Computed values

SiMe2(NMe2)2 adsorbed on bare GaAs(110), coverage 0.74 × 10¹⁴ cm⁻², molecular state | r²SCAN+rVV10 | shortest bond from adsorbate N to surface Ga 2.15 Å | largest Δd(Si-N) on adsorption 0.124 Å | largest Δd(C-N) on adsorption 0.038 Å | largest Δd(Si-C) on adsorption -0.015 Å